Calculated properties

PBEsol on HSE06+D3(BJ) geometries run on amorphous HfO2 on monolayer WSe2, O dangling bond (backed by one Hf) (charge -1; 1.0 Å into the amorphous HfO2 from the interface; nearest its centre are O at 0.0 Å, Hf at 1.8 Å and O at 3.0 Å) in a stack (remark: atoms' shifts narrowly missed their lab check; one small model of the interface) finished: initial-state Se 3d binding energy shift due to the defect, for a single atom 3.2 Å from the defect centre = -0.15 eV, defect-induced O 1s XPS binding energy shift in the initial-state approximation for the one atom of the lower-valued of 2 types located 3.4 Å from the center of the defect = -0.32 eV, defect-induced O 1s core-level binding energy shift (initial-state approximation, single atom at 3.4 Å from the defect centre, higher-valued of 2 groups there) = -0.21 eV, initial-state Se 3d binding energy shift due to the defect, for a single atom 3.4 Å from the defect centre = -0.15 eV, initial-state Hf 4f binding energy shift due to the defect, for a single atom 3.7 Å from the defect centre = -0.12 eV, initial-state O 1s binding energy shift due to the defect, for a single atom 3.8 Å from the defect centre = -0.15 eV